Computed values

amorphous InGaZnO4 generated with a cooling rate of 3 K/ps, O atom (bonded to 3 In; 3.71 Å from the defect) at interstitial H (charge -1; as a hydroxyl; nearest metals In at 2.5 Å, In at 2.5 Å, In at 2.7 Å, Zn at 2.8 Å and Zn at 2.8 Å) | r2SCAN (remark: such values missed their lab check; a learned potential made the glass; it may ionize in a larger cell; metals trap two of the electrons, and in HSE06 such forms are almost never as stable as charge +1; includes a lasting rearrangement of the glass) | electric quadrupole coupling constant C_Q of the O-17 nucleus 3.42 MHz | quadrupolar asymmetry 0.27